With r²SCAN+rVV10, we obtain for a C atom (in C5MoO5; bonded to O and Mo; one of 5 alike) of reacted Mo(CO)6 (split into C5MoO5 (on O) and CO (on W)) on W(110), with half a layer of O in threefold hollows (2×1) (coverage 0.88 per nm²) (remark: other products may be lower) a d(C–O) of 1.14 Å, a d(C–Mo) of 2.08 Å and a vertical distance above the highest heavy atom of the adsorbate-free surface of 2.6 Å.

With r²SCAN+rVV10, we obtain for a C atom (bonded to O and 2 C, and to Ru of the surface; one of 2 alike) of intact adsorbed 2,2,6,6-tetramethyl-3,5-heptanedione (enol) on bare Ru(0001) (coverage 0.63 per nm²) a d(C–O) of 1.39 Å, a smallest bond length d(C–C) of 1.47 Å, a C-C bond length (max) of 1.55 Å, an interatomic distance of the C-Ru bond (adsorbate to substrate) of 2.26 Å and a vertical distance above the highest heavy atom of the adsorbate-free surface of 2.1 Å.